HSE06 on r2SCAN geometries gives an O atom (bonded to 1 In and 2 Ga; 3.15 Å from the defect) at an O vacancy (charge +2; the missing O was bonded to 1 In, 1 Ga and 1 Zn; nearest metals In at 2.2 Å, Zn at 2.2 Å, Ga at 2.8 Å, Zn at 3.1 Å and In at 3.5 Å) in amorphous InGaZnO4 of low density (5.24 g/cm³) (remark: such values missed their lab check; a learned potential made the glass; includes a lasting rearrangement of the glass) a ¹⁷O quadrupolar coupling constant C_Q of 6.73 MHz.